DFT results

## cyclo[C(CH(CH3)2)CHCH2C(CH3)CHCH] adsorbed on Ru(10-15)
rev-vdW-DF2 results
shortest bond from adsorbate C to surface Ru: 2.14 Å
shortest bond from adsorbate H to surface Ru: 2.01 Å
longest C-C bond length within the adsorbate: 1.54 Å